Computed values

| Compound | Space group | Case | Functional | Remark | Result |
|---|---|---|---|---|---|
| FeGeO3 clinopyroxene | - | - | r2SCAN+U | - | magnetic moment 0.00 μB/atom |
| ilmenite TiSnO3 | - | - | HSE06+D3 | - | volume 14.6 Å³/atom |
| SrGd2O4 | Pnma | - | HSE06 hybrid DFT | - | magnetic moment 0.00 μB/atom |
| Zr3SnO8(11-1) slab | P1 | - | r2SCAN meta-GGA | - | surface energy 1.29 J/m2 |
| Cd2ZnTe2Se(100) slab | Cmc21 | - | r2SCAN+rVV10 | - | ionization potential 5.67 eV |
| Sm4AlSe2(011) slab | Cmcm | - | r2SCAN+rVV10 | - | work function 2.82 eV |
| ZnInAlS4 | I-4 | - | HSE06 hybrid DFT | - | calculated least direct gap 3.29 eV |
| MnFe5Al4 | Pmmm | - | r2SCAN+DMFT at 600 K with a fixed double counting, paramagnetic | - | paramagnet's gap by DMFT 0.0 eV; largest instantaneous local moment along one axis by DMFT 2.91 μB; lasting local moment by DMFT 2.31 μB |
| CuAlOSe | P4/nmm | - | r2SCAN meta-GGA | - | density 5.68 g/cm³; energy above competing phases 447 meV/atom; cohesive energy 4.44 eV/atom; states at Fermi level 0.22 per eV per atom |
| Ho2PdO4(311) slab | Cmce | - | r2SCAN+rVV10 | may be polar | surface energy 1.80 J/m2 |
| Fe3Ir2(110) slab | C2/m | - | r2SCAN meta-GGA | - | work function 3.96 eV |
| La2Rh2Au | Cmmm | - | r2SCAN meta-GGA | - | formation energy -0.80 eV/atom |
| Cu3SiO4 | Cmme | - | r2SCAN+U | - | largest altermagnetic splitting 0.17 eV; mean altermagnetic splitting 0.026 eV; lead of the best altermagnetic order over the best other 0.3 meV per magnetic atom |
| Zr3NbC4 | R-3m | - | r2SCAN meta-GGA | - | formation energy -0.92 eV/atom |
| MgMnTi2O6 | R3 | - | spin-polarised G0W0 from HSE06 | - | margin from the conduction edge up to the lowest empty d level by G0W0 from HSE06 0.00 eV |
| Mg4ZnSe5 | R3m | - | HSE06+D3 | - | formation energy -1.28 eV/atom |
| NaBaScSi2O7 | P21/m | - | r2SCAN meta-GGA | - | formation energy -3.20 eV/atom |
| KAg3F6 | Cmmm | - | r2SCAN meta-GGA | - | largest atomic moment 0.45 μB; magnetisation 0.00 T; size of the spin polarisation at Fermi level 84 % |
| HfSn2 | P6222 | - | r2SCAN meta-GGA | - | shear modulus 62 GPa; Young's modulus 155 GPa |
| Ca3PBr3 | Pm-3m | - | r2SCAN+rVV10 | - | bulk modulus 42 GPa |
| V8Ga | R-3 | double counting: fixed, bands: pbesol, kelvin: 600 | PBEsol+DMFT at 600 K with a fixed double counting, paramagnetic | - | paramagnet's gap by DMFT 0.0 eV; mass enhancement by DMFT 1.31; electronic heat capacity coefficient γ by DMFT, per formula unit 48.5 mJ/(mol K²); paramagnet's largest lasting local moment along one axis by DMFT 0.31 μB; largest instantaneous local moment along one axis by DMFT 1.90 μB |
| Cu2GeTeS2 | Cc | - | r2SCAN meta-GGA | - | volume 20.8 Å³/atom |
| NiPdGe | P4/nmm | - | r2SCAN meta-GGA | - | volume 13.5 Å³/atom |
| Cu2SiSeS2 | Imm2 | - | r2SCAN meta-GGA | - | bulk modulus 82 GPa |